compound; method; log10 of the forward rate constant in s⁻¹ (200 °C); log10 of the forward rate constant in s⁻¹ (300 °C); log10 of the forward rate constant in s⁻¹ (400 °C); log10 of the backward rate constant in s⁻¹ (300 °C, per site at unit coverages); log10 of the reaction probability per collision from the gas (300 °C)
CH₂NH(ads) → CH₂(ads) + NH(ads) on NiSi(010) (Ni–Si termination, axis order b < a < c); harmonic transition-state theory on RPBE//rev-vdW-DF2; -3.7; -0.6; 1.6; -6.2; -4.3